Computed values

1. AlH3 [Cmcm], Ge substituting for Al (site 1 of 2), 1 in 18: r2SCAN meta-GGA substitution energy E_sub 3.2 eV